orthorhombic Mo3ReS8 (space group Imm2, orthorhombic) was studied in r2SCAN+rVV10 (remark: doubtful: it includes the strain energy of another functional's geometry), where its E_form equals -0.89 eV per atom. HfZrC2 (space group P4/mmm) was studied in revTPSS (remark: doubtful: it includes the strain energy of another functional's geometry), where its E_form equals -1.08 eV per atom. Within rev-vdW-DF2, WMo3S8 (space group Cm) (remark: doubtful: it includes the strain energy of another functional's geometry) is found to have an E_form of -1.02 eV per atom. Within DFT-r2SCAN, PdNi3Ge4 (space group Pm) (remark: doubtful: it includes the strain energy of another functional's geometry) is found to have an E_form of -0.29 eV per atom.